Within DFT-r2SCAN, Y$_{2}$Pd$_{5}$Ga (I4mm, No. 107) is found to have a lightness in the CIE L*a*b* color space of 79, an a* of 0.00, a CIELAB yellow-blue coordinate b* of 1 and a CIELAB chroma of 1.
K$_{3}$CuPd$_{2}$F$_{9}$ (C2/m, No. 12) was studied in DFT-r2SCAN, where its formation energy from the elements equals -2.20 eV per atom.
Within DFT-r2SCAN, Y$_{2}$RuZn$_{2}$ (Immm, No. 71) is found to have an unscreened Drude plasma frequency ħω_p of 3.18 eV, a smallest principal Drude plasma energy ħω_p of 3.12 eV, a lowest plasmon excitation energy of 13.67 eV, a solar absorptivity of the opaque material of 45 %, a visible light transmittance of a 10 nm film of 29 % and a hyperbolic bandwidth of 0.00 eV.
Ba$_{2}$BiScO$_{6}$ (Fm-3m, No. 225) was studied in DFT-r2SCAN, where its calculated minimum direct band gap equals 2.42 eV and its calculated energy gap including spin-orbit interaction equals 2.41 eV.
Within DFT-r2SCAN, Ta$_{2}$Rh$_{3}$Zn (P-3m1, No. 164) is found to have a formation energy from the elements of -0.51 eV per atom.
Within DFT-r2SCAN, NaLuCu$_{2}$P$_{2}$ (P-3m1, No. 164) is found to have a ρλ figure of merit along the worst transport axis of 98.7 ×10⁻¹⁶ Ω m².
ScRhSi2 (Pnma) was studied in DFT-r2SCAN, where its average Bader volume per Sc atom equals 10.4 Å3, its average Bader volume per Rh atom equals 19.1 Å3 and its average Bader volume per Si atom equals 15.5 Å3.
Rb$_{2}$PaPo$_{3}$ (C2/m, No. 12) was studied in r2SCAN+rVV10, where its distance to the convex hull equals 0.0 meV per atom, its cohesive energy equals 3.64 eV per atom, its density ρ equals 6.59 g/cm^3 and its E$_{form}$ (SOC) equals -0.921 eV per atom.
Zr4Ag3 (I4/mmm) was studied in DFT-r2SCAN (remark: metallic, and in good metals electrons carry most of the heat), where its B/G equals 2.62, its speed of longitudinal sound waves equals 4.61 km s⁻¹, its S-wave velocity V$_{S}$ equals 2.32 km s⁻¹, its mean sound velocity v$_{m}$ equals 2.60 km s⁻¹, its Debye temperature (Θ$_{D}$) equals 282 K and its κ$_{L}$,min equals 0.68 W/(m K).
Ca2CuZn3Al4 (P-4m2) was studied in DFT-r2SCAN, where its formation energy from the elements equals -0.28 eV per atom.
TaW$_{3}$ (Immm, No. 71) was studied in DFT-r2SCAN, where its average volume per atom equals 16.3 Å^3/atom.
Within DFT-r2SCAN, ScFe$_{3}$Rh$_{4}$ (P4/mmm, No. 123) is found to have an average volume per atom of 14.1 Å^3/atom.
CuPt-ordered InGaSb2 (R3m) was studied in r2SCAN+rVV10, where its volume-normalised absorption cross-section of a small spherical particle in water over 400–700 nm equals 7.9 μm²/μm³ and its volume-normalised absorption cross-section of a small spherical particle in water over 700–1350 nm equals 1.4 μm²/μm³.
Y$_{2}$Rh$_{3}$AuGe$_{4}$ (P-4m2, No. 115) was studied in DFT-r2SCAN, where its 4s orbital population per Ge atom (occupied states) equals 1.4, its occupied Ge 4s band center relative to the Fermi level equals -9.38 eV, its 4p orbital population per Ge atom (occupied states) equals 2.9 and its occupied Ge 4p band center relative to the Fermi level equals -3.67 eV.
Within GW (G0W0 from r2SCAN), arsenic(III) selenide (R-3m, No. 166) is found to have a calculated minimum direct band gap of 0.75 eV, a Z$_{VBM}$ of 0.75, a Z$_{CBM}$ of 0.77, a calculated energy gap including spin-orbit interaction of 0.68 eV and a calculated E$_{g}$^dir (with SOC) of 0.68 eV. When As2Se3 (amorphous) is measured, the optical gap is 1.76 eV (298 K, Tauc gap). When As2Se3 (phase not stated) is measured, the smallest direct gap is 2.0 eV (single crystal, 300 K, optical absorption).
RhInGa3 (P1) was studied in DFT-r2SCAN, where its shortest Rh–Ga distance equals 2.39 Å, its closest Ga–Ga contact distance equals 2.57 Å and its shortest Rh–In distance equals 2.75 Å.
Cs$_{2}$TaBr$_{4}$F$_{2}$ (C2/m, No. 12) was studied in r2SCAN+rVV10, where its b-axis hole effective mass equals 23 m0 and its hole effective mass m$_{h}$* normal to the (001) plane equals 42 m0.
Ba3Y2O6 (Pbam) was studied in r2SCAN shifted to the HSE06 gap, where its photon energy hν at the 1 per micron onset of direct absorption equals 4.91 eV, its calculated absorption onset relative to the band gap equals 0.91 eV, its photon energy hν at the 10 per micron onset of direct absorption equals 5.29 eV, its linear absorption coefficient (direct transitions, 589 nm) equals 0.00 per μm and its theoretical maximum power conversion efficiency of a 0.5 μm thick solar cell from direct absorption equals 0.0 %.
TlI-type silver(I) chloride was studied in DFT-r2SCAN, where its distance to the convex hull equals 30 meV per atom, its cohesive energy equals 2.70 eV per atom and its density ρ equals 5.83 g/cm^3. In the lab, AgCl (Fm-3m) shows a cohesive energy of 127 kcal/mol, or 2.75 eV per atom (six-coordinate structure). In the lab, AgCl (chlorargyrite, Fm-3m) shows a density of 5.571 g/cm³ (X-ray).
BaAuSn2As (Cmcm) was studied in r2SCAN+rVV10, where its optical dielectric constant (real part, 633 nm) equals -0.45 and its absorptive part ε$_{2}$ of the complex permittivity for 633 nm light equals 18.
Within r2SCAN shifted to the HSE06 gap, half-Heusler DyNiSb (remark: 4f levels left out) is found to have a refractive index extrapolated to infinite wavelength of 3.99, an optical dielectric constant of 15.9, a n(589 nm) of 4.50, a photon energy hν at the 1 per micron onset of direct absorption of 1.54 eV, a calculated absorption onset relative to the band gap of 1.09 eV and a photon energy hν at the 10 per micron onset of direct absorption of 1.58 eV.
YNbGa (P4/nmm, No. 129) was studied in DFT-r2SCAN, where its hyperbolic bandwidth equals 0.07 eV and its interband ε$_{2}$ averaged over 800–2500 nm equals 28.
Within DFT-r2SCAN, LaNiGe$_{3}$ (Cmmm, No. 65) is found to have an unscreened Drude plasma frequency ħω_p of 3.73 eV, a smallest principal Drude plasma energy ħω_p of 2.25 eV, a lowest plasmon excitation energy of 15.01 eV, a solar absorptivity of the opaque material of 46 %, a visible light transmittance of a 10 nm film of 26 % and a hyperbolic bandwidth of 0.00 eV.
Ba2Cu2SbAs (P-6m2) was studied in r2SCAN+rVV10, where its reflectance at a wavelength of 450 nm equals 36 %, its reflectance at a wavelength of 550 nm equals 42 %, its reflectance at a wavelength of 633 nm equals 43 % and its reflectance at a wavelength of 650 nm equals 44 %.